Calculated properties

HSE06 on r²SCAN geometries run on a-InGaZnO4 (low density, 5.53 g/cc), Zn atom (bonded to 5 O; 3.90 Å from the defect) at an O vacancy holding one H (charge -1; as H on metal; the missing O was bonded to 1 Ga and 3 Zn; nearest metals Zn at 2.0 Å, Ga at 2.2 Å, Zn at 2.5 Å, Zn at 2.5 Å and Zn at 2.7 Å) (remark: such values missed their lab check; a learned potential made the glass; it may ionize in a larger cell; metals trap two of the electrons, and in HSE06 such forms are almost never as stable as charge +1) finished: C_Q(⁶⁷Zn) = -27.6 MHz